Calculations on a single Ru adatom on Cu(100) with Si in a quarter of its top layer with transition-state theory on RPBE with r2SCAN+rVV10's prefactor (remark: not checked against measurements; the adatom is metastable, as it's lower once it enters or rearranges the surface; functionals disagree on its spin; the added element's arrangement is assumed; the prefactor is assumed, and may be tenfold off; only a scale, as the barrier is under 3 kT) yield a kex per path, adatom ↔ surface atom (T = 25 °C) of 6.9e+11 s⁻¹, a kex per path, adatom ↔ surface atom (T = 100 °C) of 9.8e+11 s⁻¹, a kex per path, adatom ↔ surface atom (T = 250 °C) of 1.5e+12 s⁻¹ and a kex per path, adatom ↔ surface atom (T = 400 °C) of 1.9e+12 s⁻¹.

With r2SCAN+rVV10, we obtain for butanal adsorbed on bare TiN(100) (1.16 nm² cell) a change in the surface-normal dipole moment per cell on adsorption, positive if its positive end is on the vacuum side of -0.27 e Å, a work function change upon adsorption of 0.41 eV, a ΔE_ZPE of adsorption of 0.02 eV and a harmonic adsorption entropy at 250 °C and 1 bar of -199 J/(mol K).